DFT results

* Hf-Pd-Ga compound HfPdGa in Pnma: r2SCAN meta-GGA ρ 11.48 g/cc, decomposition energy (negative if stable) 53 meV per atom, E_coh 5.13 eV atom⁻¹, D(EF) 0.67 per eV per atom
* Fe3AsH in R-3m: r2SCAN meta-GGA ρ 7.61 g/cc, decomposition energy (negative if stable) 93 meV per atom, E_coh 3.80 eV atom⁻¹, D(EF) 0.39 per eV per atom